Simulation summary

Ga3 La1 Ni1 (I4mm, tetragonal)
functional: DFT-r2SCAN
volume: 19 Å³/atom

Ba2 O6 Sn1 Ta1 (P4/mmm, tetragonal)
functional: DFT-PBEsol
volume: 14 Å³/atom

Cr4NiGaC2 (P-6m2)
functional: rSCAN
formation energy: 0.1 eV/atom

B1 P1 Zr2 (Cmcm, orthorhombic)
functional: DFT-PBEsol
density of states within about 0.2 eV of the Fermi level: 0.365 states/eV per atom
shear modulus (Hill average): 71.77 GPa
Young's modulus (Hill average): 181.8 GPa
Poisson's ratio (Hill average): 0.267
longitudinal speed of sound in a polycrystal: 6.223 km/s
transverse speed of sound in a polycrystal: 3.511 km/s

B4 Mn1 (Immm, orthorhombic), +1.5% biaxial strain in the (001) plane
functional: OFR2
calculated band gap: 0.0 eV

Ge2 Pd1 Ta2 (C2/m, monoclinic)
functional: MACE-MPA-0 (machine-learned potential)
lowest optical phonon at the zone centre (negative if imaginary): 63.12 cm⁻¹

Co4 Fe3 Si1 (I4/mmm, tetragonal)
functional: PET-OMat-S (machine-learned potential)
shear modulus (Hill average): 80.40 GPa
Young's modulus (Hill average): 210.0 GPa
elastic constant C11: 318.4 GPa
elastic constant C12: 58.85 GPa
elastic constant C13: 158.8 GPa
elastic constant C33: 235.6 GPa

Al1 Cr1 Ni2 (Pm-3m, cubic)
functional: DFT-r2SCAN
remark: not the ground state
formation energy: -0.3 eV/atom

ordered CsMg<sub>0.5</sub>Cd<sub>0.5</sub>Sb<sub>0.75</sub>As<sub>0.25</sub> (Fmm2, orthorhombic), at 0.5 GPa
functional: DFT-r2SCAN
longest distance from Sb to its first shell of neighbours: 2.975 Å
change in volume: -2.395 %

C<sub>6</sub>H<sub>12</sub>Bi<sub>2</sub>O<sub>8</sub> (P-1, triclinic)
functional: DFT-r2SCAN
calculated smallest direct gap: 2.285 eV

Ga2 O1 Sr6 (Fm-3m, cubic)
functional: MACE-MPA-0 (machine-learned potential)
lowest optical phonon at the zone centre (negative if imaginary): -52.18 cm⁻¹

ordered In<sub>0.375</sub>Ga<sub>0.625</sub>Se<sub>0.625</sub>S<sub>0.375</sub> (P3m1, trigonal)
functional: PET-OMat-S+D3(BJ) (machine-learned potential)
shear modulus (Hill average): 17.74 GPa
Young's modulus (Hill average): 44.74 GPa
elastic constant C11: 83.00 GPa
elastic constant C12: 25.48 GPa
elastic constant C13: 12.00 GPa
elastic constant C33: 39.08 GPa

Ga3 La4 (R-3, rhombohedral)
functional: PET-OMAD-S (machine-learned potential)
remark: without LO-TO splitting
highest zone-center phonon frequency: 151 cm-1

UNi2Al3 (P6/mmm)
functional: HISS
remark: not the ground state; doubtful
volume: 16 Å³/atom

Au7 Ni1 (I4/mmm, tetragonal)
functional: DFT-PBEsol
density of states within about 0.2 eV of the Fermi level: 0.423 states/eV per atom
shear modulus (Hill average): 29.65 GPa
Young's modulus (Hill average): 84.31 GPa
elastic constant C11: 202.7 GPa
elastic constant C12: 166.4 GPa
elastic constant C13: 169.0 GPa

Hf1 Pt2 S8 Sn1 (C2/m, monoclinic), C2/m order with 33% unlike pairs
functional: DFT-PBEsol
energy relative to the C2/m order with 67% unlike pairs: -33.42 meV/atom

Al1 Nb2 V3 (P4/mmm, tetragonal)
functional: DFT-PBEsol
density of states within about 0.2 eV of the Fermi level: 0.957 states/eV per atom
shear modulus (Hill average): 50.17 GPa
Young's modulus (Hill average): 137.1 GPa
elastic constant C11: 260.7 GPa
elastic constant C12: 137.2 GPa
elastic constant C13: 114.7 GPa

Co2 O6 P1 Sb1 (Cmcm, orthorhombic)
functional: DFT-HSE06
remark: not the ground state
net magnetic moment: 0.6 μB/atom

C1 Ge7 Si6 (R3m, rhombohedral)
functional: MACE-MPA-0 (machine-learned potential)
shear modulus (Hill average): 39.35 GPa
Young's modulus (Hill average): 100.5 GPa
elastic constant C11: 136.9 GPa
elastic constant C12: 51.96 GPa
elastic constant C13: 39.50 GPa
elastic constant C33: 139.9 GPa

ordered Sn<sub>0.0625</sub>Ge<sub>0.75</sub>Si<sub>0.1875</sub> (Pm, monoclinic)
functional: PET-OMat-S (machine-learned potential)
volume: 24 Å³/atom

La2 Mg1 O6 Pb1 (R-3, rhombohedral)
functional: DFT-HSE06
onset of strong absorption (10 per μm): 4.885 eV
reflectance at 589 nm: 11.85 %
refractive index at 589 nm: 2.050
extinction coefficient at 589 nm: 0.000
refractive index at 193 nm: 2.191
extinction coefficient at 193 nm: 0.439

Nb3W4Mo (I4/mmm), at 5 GPa
functional: PET-OMAD-S (machine-learned potential)
volume: 16 Å³/atom

Hf3 Nb3 Pt2 (Pmm2, orthorhombic)
functional: DFT-r2SCAN
formation energy: -0.6 eV/atom

Hf3Cr2In3 (Immm)
functional: DFT-r2SCAN
remark: not the ground state
formation energy: 0.0 eV/atom